Computed values

Al2GaScN4 (Pm, #6) ([001]–[010] shear strain: +1.8%) was studied in PET-OMAD-S (machine-learned potential), where its strain energy per atom equals 0.831 meV per atom and its shear component of the stress tensor equals 1.265 GPa. rock-salt strontium sulfide ((110) biaxial strain, ε = +2.4%) was studied in PBE+D3, where its strain energy per atom equals 9.635 meV per atom and its mean in-plane stress σ∥ (positive = tensile) equals 2.252 GPa. Within MACE-MPA-0 (machine-learned potential), CoFe3B2 (Fmm2, #42) (+2.4% uniaxial deformation along [010], cell otherwise fixed) is found to have a strain energy per atom of 6.571 meV per atom and an applied uniaxial stress (σ > 0 for tension) of 9.547 GPa. Within PET-MAD-S 1.6 (machine-learned potential), InSc4N5 (R-3m, #166) ((0001) in-plane biaxial strain of +3%, no out-of-plane cell relaxation) is found to have a strain energy per atom of 30.07 meV per atom and a mean in-plane stress σ∥ (positive = tensile) of 12.98 GPa. Ni7IrGe2Si6 (Pm, #6) ((001) biaxial strain, ε = +1%) was studied in MACE-MPA-0 (machine-learned potential), where its strain energy per atom equals 1.748 meV per atom and its mean in-plane stress σ∥ (positive = tensile) equals 2.156 GPa. Al (Fm-3m) (+2% biaxial strain in the (001) plane, other dimensions held) was studied in DFT-r2SCAN (remark: doubtful), where its strain energy per atom equals 9.021 meV per atom. Within SevenNet-0 (machine-learned potential), alpha-germanium telluride ((11-20) biaxial strain, ε = -1%) is found to have a strain energy per atom of 1.002 meV per atom and a mean in-plane stress σ∥ (positive = tensile) of -0.582 GPa. SnSi3 (R3m) (+4.5% biaxial strain in the (0001) plane) was studied in GFN1-xTB (tight binding), where its strain energy per atom equals 38.10 meV per atom and its mean in-plane stress σ∥ (positive = tensile) equals 5.054 GPa. Within DFT-PBE, GaScN2 (P3m1, #156) ((11-20) in-plane biaxial strain of +3%, no out-of-plane cell relaxation) is found to have a strain energy per atom of 22.48 meV per atom and a mean in-plane stress σ∥ (positive = tensile) of 8.760 GPa. Ge2SiN4 (I-42d, #122) ((001) biaxial strain, ε = -2%) was studied in MACE-MPA-0 (machine-learned potential), where its strain energy per atom equals 7.597 meV per atom and its mean in-plane stress σ∥ (positive = tensile) equals -5.293 GPa. Within PET-OMAD-S (machine-learned potential), cuprostibite (dicopper antimonide) ((001) biaxial strain, ε = -0.75%) is found to have a strain energy per atom of 0.706 meV per atom and a mean in-plane stress σ∥ (positive = tensile) of -0.970 GPa. Si2GeO6 (C2, #5) ((001) in-plane biaxial strain of +3.6%, no out-of-plane cell relaxation) was studied in DFT-PBEsol, where its strain energy per atom equals 7.330 meV per atom and its mean in-plane stress σ∥ (positive = tensile) equals 2.601 GPa. TiN (titanium nitride) (uniaxial [111] strain of -1.2%) was studied in GFN1-xTB (tight binding), where its strain energy per atom equals 0.984 meV per atom and its applied uniaxial stress (σ > 0 for tension) equals -3.283 GPa. Sn8AuSb (C222, #21) ((001) biaxial strain, ε = -0.8%) was studied in DFT-PBE, where its strain energy per atom equals 0.586 meV per atom and its mean in-plane stress σ∥ (positive = tensile) equals -0.348 GPa. Within DFT-PBEsol, a freestanding sheet of InS (indium monosulfide) (biaxial strain ε∥ = +0.8%) is found to have a strain energy per atom of 0.565 meV per atom and an average in-plane stress σ2D (+ tensile, − compressive) of 0.640 N/m. Ca2NH (P-3m1) (+4.5% shear strain between [11-20] and [1-100]) was studied in DFT-PBE, where its strain energy per atom equals 4.555 meV per atom and its shear component of the stress tensor equals 1.957 GPa. Sc3BSn (Pm-3m) (-2% uniaxial strain along [111]) was studied in PET-OMat-S (machine-learned potential), where its strain energy per atom equals 3.772 meV per atom and its applied uniaxial stress (σ > 0 for tension) equals -2.985 GPa. jadeite (AlNaSi2O6) ((001) biaxial strain, ε = -0.75%) was studied in PET-OMat-S+D3(BJ) (machine-learned potential), where its strain energy per atom equals 0.924 meV per atom and its mean in-plane stress σ∥ (positive = tensile) equals -2.037 GPa. AlCoNi (F-43m, #216) ((001) biaxial strain, ε = -2.25%) was studied in PET-OMat-S (machine-learned potential), where its strain energy per atom equals 5.808 meV per atom and its mean in-plane stress σ∥ (positive = tensile) equals -2.873 GPa. Within DFT (LDA), SnZn2GeO6 (R3, #146) ((0001) biaxial strain, ε = +1.2%) (remark: doubtful) is found to have a strain energy per atom of 3.687 meV per atom. Within SevenNet-l3i5 (machine-learned potential), Ni2Co3Si10 (Immm, #71) ((001) biaxial strain, ε = +1.5%) is found to have a strain energy per atom of 3.449 meV per atom and a mean in-plane stress σ∥ (positive = tensile) of 2.727 GPa. Within SevenNet-0 (machine-learned potential), AlGa2As3 (Imm2, #44) (+1.6% uniaxial deformation along [010], cell otherwise fixed) is found to have a strain energy per atom of 1.881 meV per atom and an applied uniaxial stress (σ > 0 for tension) of 1.573 GPa. Within DFT-PBEsol, GeSi2 (Imm2) (+1.6% biaxial strain in the (001) plane, other dimensions held) (remark: doubtful) is found to have a strain energy per atom of 6.279 meV per atom. TiHfPb2O6 (Pmm2, #25) ((001) biaxial strain, ε = -1.6%) was studied in MACE-MPA-0 (machine-learned potential), where its strain energy per atom equals 3.567 meV per atom and its mean in-plane stress σ∥ (positive = tensile) equals -2.137 GPa.